Computed values

Task: estimate the LC-ωPBE-D3(BJ)/SMD//B3LYP-D4 result for the H3PO4-promoted aqueous-phase hydrolysis of the Ge-Si linkage in the Ge(SiH3)2(OH)-SiH3 cluster representing SiGe (direct mechanism with no adduct intermediate, 3 additional explicit waters, etchant concentration 1 mol/L) (remark: this method missed its lab check; ωB97M-V's barriers for Ge and SiGe are far above those from measured etch rates).
Answer: maximum Gibbs energy rise from the reactants or any minimum to a later transition state at 25 °C 177.9 kJ mol⁻¹ and decadic logarithm of the Eyring–Polanyi rate per bond in s⁻¹ at 25 °C with etchant at 1 mol dm⁻³ -18.4

Task: estimate the DFT (r2SCAN) result for Ge diffusion along the (11-22)[1-100] symmetric tilt grain boundary in hcp Ru (remark: this method missed its lab check).
Answer: [1-100] diffusion activation energy, migration plus any defect formation 3.84 eV, [11-2-3] diffusion activation energy, migration plus any defect formation 3.52 eV, change in diffusion activation energy from bulk to boundary (direction of lowest activation energy) -0.93 eV and ΔQ + E_seg for the direction of lowest activation energy, with ΔQ = Qgb − Q_bulk -1.29 eV

Q: What does r²SCAN + T-matrix give for O-site N in monoclinic HfO2 [P21/c] (threefold O site, defect charge +4, 1 unpaired e⁻, N moved off the site, effectively an interstitial beside the vacated site) (remark: not checked against measurements; the defect's scattering is probably a little low; a charged defect's resonance can depend on the cell's size; leaves out scattering by the defect's spin or reorientation; the host's anharmonic force constants fit less well than usual)?
A: The lowest resonance frequency of phonon scattering from scattering phase shifts, sharp and broad resonances alike is 5.1 THz.

Q: What does PW6B95-D3(BJ)//ωB97X-D3(BJ) give for the gas-phase ligand exchange Ir(cod)Cp + AlCl3 → Ir(cod)Cl + AlCpCl2 (cod: 1,5-cyclooctadiene) (remark: not checked against measurements)?
A: The 298 K reaction enthalpy is 141.2 kJ mol⁻¹.

Q: What does r²SCAN+rVV10 give for wurtzite Al0.75Sc0.25N with 8.33% Mg and 8.33% Ti on the cation sublattice (fully relaxed, one Al28Sc12Ti4Mg4N48 SQS, uniform switching through the layered hexagonal (P6_3/mmc) structure) (remark: this method missed its lab check; real films switch at far lower fields)?
A: The intrinsic coercive field from the maximum slope of the switching path, forward is 9.5 MV/cm and the intrinsic switching field from the maximum slope of the energy path, backward is 8.1 MV/cm.

Q: What does DFT (r2SCAN) give for an In atom (with a share of the trapped electrons; neighbours O at 2.14, 2.15, 2.19 and 2.23 Å; nearest metal In at 2.92 Å; 2.05 Å from the defect) at an O vacancy holding one H (charge -1; as H on metal; the missing O was bonded to 2 In and 2 Ga; nearest metals In at 1.6 Å, In at 2.1 Å, Ga at 2.2 Å, Ga at 2.3 Å and Zn at 3.4 Å) in non-crystalline In–Ga–Zn oxide with [In]:[Ga]:[Zn] = 2:3:1 (remark: such values missed their lab check, which had only other elements; a learned potential made the glass; metals trap two of the electrons, and in HSE06 such forms are almost never as stable as charge +1; the sign means little, as η is near 1)?
A: The nuclear quadrupole interaction constant C_Q(¹¹⁵In) is 205 MHz and the ηQ is 0.85.

Q: What does r²SCAN+rVV10 give for the etch step *GaCl2 + HCl(g) → *GaCl2-Cl + H (on 1 P), where Cl is shared with Ga (HCl splitting its H-Cl bond; once the site has reacted with 2 HCl) on clean GaP(110) (1.25 nm² supercell)?
A: The new gallium–chlorine bond length in the product is 2.31 Å.

Q: What does rev-vdW-DF2//r²SCAN+rVV10 give for the reaction H(surface) + 1/2 Cl2(g) → Cl(surface) + 1/2 H2(g) on Ge(110) with top-site H termination (one H per top Ge atom) and 8.8 Cl per nm² substituted for H (1.36 nm² supercell) (remark: r2SCAN+rVV10 missed its lab check on metals)?
A: The integral reaction energy at this coverage, averaged from zero coverage is -1.35 eV.